When interstitial Y in X2-Y2SiO5 (space group C2/c) (in the growth that favours it most) is calculated with r2SCAN with HSE06 band edges (remark: further charges may be stable), the formation energy with the Fermi level at midgap is 1.38 eV.
When selenium replacing arsenic (SeAs) in cobalt diarsenide (space group P2₁/c, monoclinic) (4e site at (0.35, 0.63, 0.13), most favorable growth conditions for the defect) is calculated with r2SCAN with HSE06 band edges, the formation energy with the Fermi level at midgap is 0.03 eV.